{"formula": "CuAlTe2", "sg": "Pmc21", "xc": "HSE06", "net magnetic moment μ [Bohr magnetons per atom]": 0.0}
{"formula": "Be8GeTe12Zn3", "sg": "P1, triclinic", "xc": "r²SCANh", "formation energy [eV/atom]": -0.4}
{"formula": "B-type O3Sc2", "sg": "C2/m, monoclinic", "xc": "HSE06", "calculated smallest valence-to-conduction band separation at the same k-point [eV]": 5.55, "theoretical density [g/cm^3]": 4.15, "energy relative to the most stable decomposition products [meV per atom]": 80, "experiment": "density = 4.163 g/cm³ (monoclinic); O3Sc2 (bixbyite, Ia-3): band gap = 6.3 eV"}
{"formula": "Nb4MoSi3", "sg": "I4/mcm", "xc": "r²SCAN", "theoretical density [g/cm^3]": 7.34, "energy relative to the most stable decomposition products [meV per atom]": 10, "cohesive energy [eV/atom]": 6.34, "D(E_F) [per eV per atom]": 0.61}
{"formula": "Sr3SiO5", "sg": "P4/ncc", "xc": "r²SCAN", "self-trapped hole (STH) binding energy [eV]": 0.78, "self-trapped hole (STH) level above E_v [eV]": 1.91}
{"formula": "B4C7Re2W7", "sg": "P-6m2, hexagonal", "case": "isolated Cu impurity", "xc": "r²SCAN", "dissolution energy of copper [eV]": 2.87, "solution enthalpy ΔH_sol of Cu at the solid solubility limit [eV]": 2.87, "lattice volume change per dissolved copper atom [Å^3]": -0.3, "solution enthalpy difference (at saturation minus from the element) [eV]": 0.00}
{"formula": "Na5O5Sb", "sg": "C2/c, monoclinic", "xc": "HSE06", "calculated energy gap [eV]": 3.4}
{"formula": "Ti6CCl14", "sg": "Cmce", "xc": "r²SCAN+U", "incompressibility [GPa]": 16}
{"formula": "As2Cd2S2Sr3", "sg": "R-3m, rhombohedral", "xc": "a fit to the RPA's screening (on r²SCAN's bands)", "range-separation parameter [Å⁻¹]": 1.22}
{"formula": "Ba2Ti3TaAs4O2", "sg": "Cmmm", "xc": "GGA-PBEsol", "net magnetic moment μ [Bohr magnetons per atom]": 0.0}
{"formula": "BaIn4LaNi4", "sg": "P2/m, monoclinic", "xc": "GGA-PBEsol", "theoretical density [g/cm^3]": 7.71, "energy relative to the most stable decomposition products [meV per atom]": 50, "D(E_F) [per eV per atom]": 0.64}
{"formula": "Hf11N10Sn2", "sg": "P63/mmc, hexagonal", "xc": "r²SCAN", "net magnetic moment μ [Bohr magnetons per atom]": 0.0}
{"formula": "BrFGa2La5Ni3Si3", "sg": "R3m, rhombohedral", "xc": "r²SCAN+rVV10", "remark": "the magnetic order is undecided", "net magnetic moment μ [Bohr magnetons per atom]": 0.0}
{"formula": "SSeTe2W2", "sg": "P-1, triclinic", "xc": "r²SCAN+rVV10", "theoretical density [g/cm^3]": 8.74, "cohesive energy [eV/atom]": 5.01, "D(E_F) [per eV per atom]": 0.294}
{"formula": "Pb3SnO6", "sg": "R3", "xc": "HSE06", "calculated energy gap [eV]": 1.6}
{"formula": "TeClF5", "sg": "P1", "case": "(1-10) surface", "xc": "r²SCAN+rVV10", "surface energy σ [J/m2]": 0.1}
{"formula": "CsAgZrS3", "sg": "Cmcm", "xc": "r²SCAN+rVV10", "shear modulus [GPa]": 26, "E [GPa]": 66}
{"formula": "VZn4Zr", "sg": "F-43m, cubic", "xc": "r²SCAN", "shear modulus [GPa]": 70, "E [GPa]": 175}
{"formula": "In5N4", "sg": "R3m, rhombohedral", "xc": "r²SCAN+rVV10", "average volume per atom [Å^3/atom]": 17}
{"formula": "Mg3TeO6", "sg": "R3", "xc": "r²SCAN", "net magnetic moment μ [Bohr magnetons per atom]": 0.0}
{"formula": "K3O5W", "sg": "Cmc21, orthorhombic", "xc": "r²SCAN+U", "remark": "the magnetic order is undecided", "net magnetic moment μ [Bohr magnetons per atom]": 0.1}
{"formula": "(0 0 1) H4Li2O6Te surface", "sg": "P1, triclinic", "xc": "r²SCAN+rVV10", "surface energy σ [J/m2]": 0.5}
{"formula": "FK2RbSe", "sg": "Pna21, orthorhombic", "xc": "r²SCAN", "formation energy [eV/atom]": -1.9}
{"formula": "Cd4ClF9H8N2", "sg": "P21/m, monoclinic", "xc": "r²SCAN", "theoretical density [g/cm^3]": 4.38, "energy relative to the most stable decomposition products [meV per atom]": 33, "cohesive energy [eV/atom]": 3.35}
{"formula": "Mg3WN4", "sg": "Pm", "case": "(010) surface", "xc": "r²SCAN+rVV10", "remark": "a learned potential puts a cut that couldn't be used 0.30 J/m² lower", "semilocal ionization energy [eV]": 5.65, "semi-local DFT electron affinity (EA) [eV]": 2.10}
{"formula": "CaY4Mg3Al4Hf4O24", "sg": "I-4", "xc": "r²SCAN", "formation energy [eV/atom]": -3.5}
{"formula": "(1 0 0) CsCu2Te4V surface", "sg": "Pma2, orthorhombic", "xc": "r²SCAN", "surface energy σ [J/m2]": 0.2}
{"formula": "Y4Zr3O12", "sg": "P-1", "xc": "HSE06", "calculated smallest valence-to-conduction band separation at the same k-point [eV]": 5.96}
{"formula": "(11-21) InLaNi surface", "sg": "P-62m, hexagonal", "case": "spin-unpolarized", "xc": "r²SCAN", "surface energy σ [J/m2]": 1.0}
{"formula": "Ti2BC", "sg": "C2/m", "xc": "LDA", "theoretical density [g/cm^3]": 4.79, "energy relative to the most stable decomposition products [meV per atom]": 27, "D(E_F) [per eV per atom]": 0.29}
{"formula": "PbLa2S4", "sg": "I-42d", "case": "(100) surface", "xc": "r²SCAN", "surface energy σ [J/m2]": 0.5}
{"formula": "Cs2Cu10Na10Pt13", "sg": "C2/m, monoclinic", "xc": "r²SCAN", "average volume per atom [Å^3/atom]": 19}